Computed values

compound	space group	system	functional	remark	result
O vacancy near the interface of SiO2 on polar 4H-SiC surfaces	-	1.2 Å into the amorphous SiO2 from interface 2, the C face, (000-1), of 4H-SiC against SiO2, total charge 0, reaction: Si-Si + H2O → Si-OH + H-Si	RPBE	one path at one site in one model; the top is that of the reactants' approach, before the bond breaks; the bond breaks after this top; not checked against measurements	forward barrier height 0.18 eV; energy of the transition state relative to the final state 1.60 eV
anatase (titania)	-	gadolinium substituting for titanium (Gd_Ti)	HSE06	a charge may not be stable; a further charge may be stable; not checked against measurements	most positive stable charge 2 e
V adatom on bare GaN(10-10)	-	-	transition-state theory on HSE06//r²SCAN+rVV10 with r²SCAN+rVV10's prefactor	the same calculation in r2SCAN+rVV10 missed its lab check on barriers; the adatom is metastable, as it's lower once it enters or rearranges the surface; assumes that the spin changes freely along the path; functionals disagree on its spin	jump rate per path along the easiest diffusion direction at 25 °C 8.2e+06 s⁻¹; jump rate per path along the easiest diffusion direction at 100 °C 1.3e+08 s⁻¹; jump rate per path along the easiest diffusion direction at 250 °C 3.2e+09 s⁻¹; jump rate per path along the easiest diffusion direction at 400 °C 1.9e+10 s⁻¹
thermal ALD of Pt on Pt(111) from Pt(MeCp)(CH3)3, then O2, then CH3OH	-	doses: 10 Pa for 2 s then 100 Pa for 10 s then 100 Pa for 10 s, with 5 s purges	a mean-field microkinetic model on r²SCAN+rVV10//rev-vdW-DF2 (worse than guessing on published processes)	this model missed its lab check; depends on steps whose barriers are unknown; the model has no sink for the precursor's carbon, so any that stays limits growth; self-limited growth, with solid C favoured	net Pt GPC at 300 °C 0.74 atoms/nm²
elementary step AlI3* → AlI2* + I* on the Al termination of Al3Ta(110) at 7.2 nm⁻² Br precoverage	-	supercell area of 1.4 nm²	r²SCAN+rVV10//rev-vdW-DF2	the same calculation in rev-vdW-DF2 missed its lab check on clean surfaces' barriers; the layer has a lower arrangement that the search missed; the surface itself rearranges; counts from the reactant's rearranged layer; may include a further rebuilding of the surface; any barrier to entering the layer is left out	transition-state energy referenced to the vapour-phase reactant -0.45 eV
CH3CO on Rh(111) with 11.9 preadsorbed O atoms per nm²	-	supercell area of 1.01 nm²	optB88-vdW//rev-vdW-DF2	the same calculation in rev-vdW-DF2 missed its lab check on clean surfaces	formation energy (gas-phase references: CH4, H2O, H2) 2.07 eV; adsorption energy relative to that on the clean surface (positive = destabilized) 0.72 eV
reaction Cu(Cp)* → Cu* + (Cp)* on Al/Cu-terminated θ-CuAl2(101)	-	-	optB88-vdW//rev-vdW-DF2	this method puts whole depositions too far uphill	reaction energy for separately adsorbed reactants and products 0.07 eV
reaction HfCpNCl2* → HfCpCl2* + N* on Hf/N-terminated HfN(100)	-	-	rev-vdW-DF2	this method puts whole depositions too far uphill	reaction energy for separately adsorbed reactants and products 1.86 eV
zircon-type hafnium orthosilicate	-	yttrium–fluorine defect pair (Y_Hf–F_O), charge +1, spin 1/2, about Cs symmetry, nucleus: Si with 4 O at 1.60 to 1.69 Å, 1.69 Å from the atom with the most spin	HSE06	-	net spin within the atom's Voronoi cell -0.016 electrons; integrated s spin density inside the atomic PAW sphere -0.003 electrons; net p-electron spin within the atom's projector augmented-wave sphere -0.010 electrons; Nd↑ − Nd↓ in the atom's PAW sphere -0.004 electrons
Ca-Hf co-doped wurtzite Al0.67Sc0.33N with 8.33% Ca and 8.33% Hf on the cation sites	-	stress-free, single Al24Sc16Hf4Ca4N48 special quasirandom structure, collective polarization reversal through the hexagonal-BN-like intermediate	r²SCAN+rVV10	-	volume per cation site (TS) 23.65 Å^3; saddle-point c/a ratio 1.254; theoretical energy band gap (at the transition state) 1.46 eV
gas-phase proton-transfer reaction GaF3 + H2O2 → Ga(OOH)F2 + HF	-	-	collision-limit rate theory on PBE0-D3(BJ)//ωB97X-D3(BJ)	the same calculation in ωB97M-V missed its lab check on rates; no saddle was found, and the real rate may be far lower	upper-bound log₁₀[k∞(100 °C)/(cm³ molec⁻¹ s⁻¹)] -13.5; upper-bound log₁₀[k∞(200 °C)/(cm³ molec⁻¹ s⁻¹)] -12.6; upper-bound log₁₀[k∞(300 °C)/(cm³ molec⁻¹ s⁻¹)] -12.0; upper-bound log₁₀[k∞(400 °C)/(cm³ molec⁻¹ s⁻¹)] -11.6
a-InZnO (In:Zn = 1:5)	-	O atom (bonded to 1 In and 3 Zn; 3.56 Å from the defect) at an O vacancy (charge +2; the missing O was bonded to 3 In and 1 Zn; nearest metals In at 2.3 Å, In at 2.4 Å, In at 2.7 Å, Zn at 2.8 Å and Zn at 3.2 Å)	HSE06 on r²SCAN geometries	such values missed their lab check; a learned potential made the glass; the sign means little, as η is near 1	¹⁷O quadrupolar coupling constant C_Q -2.65 MHz
amorphous Ga-Zn oxide (Ga:Zn = 1:1)	-	Ga atom (neighbours O at 1.82, 1.83, 1.83 and 1.98 Å; nearest metal Ga at 3.00 Å; 4.38 Å from the defect) at an O vacancy with one H 3.2 Å away (charge 0; as H on metal; the missing O was bonded to 2 Ga and 1 Zn; the metals nearest to the vacant site are Ga at 1.6 Å, Zn at 1.7 Å, Zn at 2.6 Å, Ga at 3.1 Å and Ga at 3.2 Å)	HSE06 on r²SCAN geometries	not checked against measurements; a learned potential made the glass; this method's Ga and In couplings were 30 to 70% too small in two measured radicals; the isotropic part lacks core polarization; this form is never the stable one in HSE06	⁶⁹Ga isotropic hyperfine coupling constant 21.5 MHz; ⁶⁹Ga hyperfine tensor principal component with the smallest absolute value 20.0 MHz; principal ⁶⁹Ga HFCC (middle in magnitude) 20.1 MHz; principal ⁶⁹Ga HFCC (largest in magnitude) 24.4 MHz
surface site with coordination number 5 on α-AlF3(01-12)	-	reaction Al(OiPr)3* → Al vacancy + Al(OiPr)3(g) at a top Al atom (originally bonded to 5 F), 1.92 nm² supercell	r²SCAN+rVV10	not checked against measurements; a state may be metastable	E_des of the etch product 5.36 eV
monoclinic cobalt monogermanide	C2/m	-	PBEsol	not checked against measurements	(ρλ)_xx along a, constant mean free path 28.1 ×10⁻¹⁶ Ω m²; ρλ product (constant mean free path), yy, along b 5.97 ×10⁻¹⁶ Ω m²; resistivity–mean-free-path product ρλ, zz, constant-λ approximation 18.7 ×10⁻¹⁶ Ω m²; off-diagonal xz component of the product of resistivity and mean free path, constant-λ model 0.489 ×10⁻¹⁶ Ω m²; product of bulk resistivity and electron mean free path, averaged over current directions, with constant mean free path 11.7 ×10⁻¹⁶ Ω m²
bixbyite indium(III) oxide	-	selenium substituting for oxygen (Se_O), total magnetization (μB): 1 for q = +3, 0 for q = +2, metastable minimum for q = +3	r2SCAN	it has rearranged away from the named sites; one charge is never the lowest (negative U); one charge would lose its carrier to a band; such barriers missed their lab check, and real ones can be far lower	Eb,n (classical, CC diagram, q = +3 before capture) 0.66 eV
cubic BN (F-43m) with a 1.56% Se fraction on the N sublattice (1.3×10²¹ cm⁻³)	-	periodically repeated neutral dopants, lattice constants fixed at the undoped r2SCAN values, no SOC	r2SCAN	not checked against measurements	folding-corrected band slope dE/dk at the Fermi surface relative to the undoped band's 0.99; spectral weight of the unfolded band at the Fermi surface 92 %; Se-derived fraction of the band at the Fermi level EF 3.9 %; host band weight on the substitution site before doping (at the Fermi surface) 0.6 %
Si0.5Ge0.5(100)-2×1 with one H saturating the dangling bond of each dimer atom	-	etch step F2(g) → F (on a further Si) + F (on the site's own Si), with the surface's Ge-Si (the named bond) parted, and Ge-H formed (the first reaction of F2 near the Si-Ge back bond of (*Ge)2(*GeH)SiH), near the site: one Ge that starts bonded to Si at 2.39, Si at 2.40, Si at 2.44 and Ge at 2.45 Å, 1.22 nm² cell	r²SCAN+rVV10	this method missed its lab check on barriers; another bond may react more easily; no saddle was found; one random arrangement of the alloy	reaction barrier relative to the initial structure of the pathway 0.00 eV
anatase polymorph of TiO2 with 1 Bi and 1 Ta incorporated substitutionally at Ti sites for every 16 formula units	-	most stable of the configurations tested, unstressed P1 structure, axes as in ideal anatase with a ≤ b, single-domain constant-strain values at 0 K	r²SCAN+rVV10 with PBEsol's Born charges and ε∞	this method missed its lab check; the cell is polar, so this may be a frozen ferroelectric's response	lowest principal static k-value 25.3; intermediate principal static dielectric constant 44.7; static dielectric constant εs (largest principal component) 58.0
MoPt2-type WPt2	-	-	r²SCAN with spin–orbit coupling + Boltzmann transport	the same calculation in r2SCAN missed its lab check	EMFP at 295 K, ∥ a (ρλ product / phonon-limited resistivity) 5.02 nm; EMFP at 295 K, ∥ b (ρλ product / phonon-limited resistivity) 5.20 nm; c-axis electron mean free path at 295 K, ρλ/ρph 4.62 nm; λe along a (current-weighted, T = 295 K) 6.44 nm; current-weighted electron MFP along b at 295 K 5.42 nm; λe along c (current-weighted, T = 295 K) 5.15 nm
bare monoclinic HfO2(-111)	-	N atom (bonded to 2 C and Hf, and to Hf of the surface; one of 2 alike) of intact adsorbed Hf(NEtMe)4, coverage 0.76 per nm²	HSE06 ΔSCF on r²SCAN+rVV10 geometries	not checked against measurements	nitrogen 1s core-level shift (CLS) from the N site with 2 C and one Hf as nearest neighbours in an isolated Hf(NEtMe)4 molecule -0.02 eV
hydroxylated α-Al2O3(0001), with 15.3 bridging OH per nm²	-	band of the C-C stretch of CH3 bonded to C (mixed with the rock of CH3 bonded to C; one mode per cell) at the reacting site after the step O-H* + Ru(EtCp)2 → O-Ru(EtCp)* + EtCpH, 1.4 nm² cell	r²SCAN+rVV10	not checked against measurements; the product may have lower forms	IR band intensity per simulation cell (electric field along the surface normal) 0.0 km/mol
added Au atom in a-Pd80Si20	-	largest-void insertion with ionic relaxation, mean of the per-site values	r2SCAN	not checked against measurements; a learned potential made the glass; other atoms move most in some hops	solution energy at the saddle point of the lowest-barrier hop, relative to bulk Au 1.53 eV
O vacancy with added H and OH near the interface of Si4O5N2 on Si(001)	-	in the amorphous Si4O5N2, 0.3 Å away from interface 1	r2SCAN	one site in one model; its depth differs with its charge; this method missed its lab check	Si–H interatomic distance, q = 0 1.475 angstrom; Si-H stretch harmonic vibrational frequency in the 0 charge state 2289 cm^-1; anharmonic Si-H stretch wavenumber, charge state 0 2230 cm^-1; harmonic Si-D bond-stretching wavenumber, charge state q = 0 1647 cm^-1; Si-D local vibrational mode (LVM) frequency with anharmonic correction, charge state 0 1616 cm^-1
SnSSe (Se-Sn-S from the top) on ZrSe2 in the AbC CbA stacking	-	registry given bottom first, anions in caps, strained to a shared lattice constant a	optB86b-vdW	not checked against measurements; rough, as the gap is nearly or fully closed	potential step (top vacuum minus bottom vacuum) 354.3 mV
disilicon dinitride oxide	Cmc21	phosphorus–aluminum defect pair (P_Si–Al_Si), charge -1, spin 1/2, about C1 symmetry, nucleus: N with 2 Si at 1.69 to 1.70 Å and 1 P at 1.89 Å, 1.89 Å from the atom with the most spin	DD-PBE0 on HSE06 geometries	this charge is never the stable one	¹⁴N isotropic hyperfine coupling constant 96.6 MHz; ¹⁴N anisotropic hyperfine constant b (A∥ = a + 2b) 10.3 MHz; ¹⁴N nuclear quadrupole coupling constant -2.48 MHz; net spin within the atom's Voronoi cell 0.226 electrons
indium in place of an titanium atom in amorphous Ru50Ti50	-	arithmetic mean over sites	PBEsol on r²SCAN geometries	not checked against measurements; a learned potential made the glass; only 1 site gave a value; sites were chosen for an easy hop of the host's atom	energy gained on bringing a Ti vacancy from far away to a neighbouring site 0.04 eV; barrier to jump into a neighbouring Ti vacancy 1.15 eV
a-InGaZnO4 slab with a surface OH concentration of 6.9 per nm²	-	reaction O-H* + O-TaCl4* → (O)2TaCl3* + HCl (later ligand exchange; following O-H* + TaCl5 → O-TaCl4* + HCl; the grafted Ta is bonded to one O and one OH of the surface), cell area 1.16 nm²	HSE06-D3(BJ)//r²SCAN+rVV10	one patch of a glass that a learned potential made	theoretical pre-reaction bandgap of the thin slab with surface states included 2.96 eV; E_HOMO − E_vac of the slab before the reaction step -7.37 eV; slab LUMO energy relative to vacuum before the reaction step -4.41 eV; theoretical band gap of the thin slab at the transition state (surface states included) 3.00 eV; theoretical E_gap (thin slab, incl. surface states, after reaction, any gas product removed) 2.95 eV; E_HOMO − E_vac of the slab after the reaction step with any gaseous product removed -7.43 eV
bare InP(110)	-	reaction As(CH3)3(g) → As(CH3)2* + CH3* (dissociative adsorption; As(CH3)2 goes to the P atom and CH3 to the In atom) at two bonded surface atoms (bare In and bare P), cell area 1.47 nm²	HSE06-D3(BJ)//r²SCAN+rVV10	not checked against measurements	ΔE_ads of the pre-reaction complex (negative when bound) -1.38 eV; final-state energy referenced to the separated reactants -1.30 eV
the reaction Si3H8* → SiH3SiH2* + SiH3* on Si-terminated TaSi2(10-12) precovered with 7.9 CH3 per nm²	-	1.53 nm² cell	RPBE//rev-vdW-DF2	the layer has a lower arrangement that the search missed; the surface itself rearranges; counts from the reactant's rearranged layer; the top may be too high, as its layer is in a higher form than the reactant's; it binds differently on the clean surface; the clean surface's value is doubtful; further bonds break past the saddle	TS energy shift, covered minus clean surface, gas-referenced 2.40 eV
4H-silicon carbide	-	defect pair of vanadium substituting for silicon and sulfur substituting for carbon, S = 1/2 defect in 4H, Q = +2, occupying C_k and Si_k, ~Cs symmetry	r²SCAN on HSE06 geometries	-	summed spin population Σρ(C) 0.00 electrons; summed spin population Σρ(S) 0.01 electrons; summed spin population Σρ(Si) 0.06 electrons; summed spin population Σρ(V) 0.93 electrons
monoclinic zirconium dioxide	P21/c	vanadium substituting for zirconium, charge +2, spin 1/2, about C1 symmetry, nucleus: Zr with 7 O at 2.03 to 2.23 Å, 2.22 Å from the atom with the most spin	r²SCAN on HSE06 geometries	hardly checked against measurements for such a metal; a lower, rearranged state exists; the isotropic part is numerically unsure by about 3 MHz; the isotropic part lacks core polarization; in a test radical the isotropic part was over 25% off the all-electron value	a_iso(⁹¹Zr) 8.56 MHz